Computed values

Q: What does DFT-HSE06 give for the V(N)-Si(Al) associate in w-aluminum nitride (charge -3, spin 1/2, about Cs symmetry, nucleus: Al with 3 N at 1.91 to 1.93 Å and 1 Si at 2.35 Å, 2.35 Å from the atom with the most spin) (remark: the isotropic part lacks core polarization)?
A: The principal ²⁷Al hyperfine coupling of smallest magnitude is -26.0 MHz, the aluminum-27 A-tensor principal value ranked second by magnitude is -29.8 MHz and the largest-magnitude principal component of A(²⁷Al) is -31.1 MHz.